Crystal  Space group  System  Method  Remark  top zone-centre optical mode [cm⁻¹]
Ag2 Ge1 Hg1 S1 Se3  Cm  ε_biax = +1% in the (001) plane  DFT-PBEsol  without LO-TO splitting  337